| crystal | symmetry | case | theory | remark | magnetization M [μB per atom] |
|---|---|---|---|---|---|
| Co3Zn | P-6m2 | (11-20) surface, 7.5 Å film | HSE06 | doubtful: the cells may be in different spin or electronic states, so their differences needn't come from the stated change | 1.41 |
| ordered Zr0.5Ti0.5Pd | - | (110) slab, ~13 Å thick, indexed on the ordered crystal's axes, outermost Pd replaced by Zn | HSE06 | - | 0.28 |